Calculated properties

formula	space group	case	method	remark	result
Sn₂GeC₃N₈	Pm	-	DFT-LDA	doubtful	hole mass (harmonic mean over directions) 4.237 m_e
CrP	P6₃/mmc	(11-20)-oriented surface, 9.1 Å slab	DFT-LDA	doubtful	work function 4.90 eV